The (001) face of alpha-cristobalite BeF2 [#92] (6.6 Å film) was studied in GW (G0W0@r2SCAN) (remark: doubtful), where its calculated min. direct gap equals 12.65 eV. Within r2SCAN, the (101) surface of ScTi2Co3 [P4/mmm] (11.3 Å film) (remark: doubtful) is found to have a magnetic moment of 0.36 μ_B/atom. Cu2SnBi [#164] was studied in r2SCAN, where its formation energy equals 0.08 eV atom⁻¹. Within r2SCAN, the (110) face of AgCu4Zn5 [#123] (4.0 Å film) is found to have a specific surface energy of 1.23 J m⁻².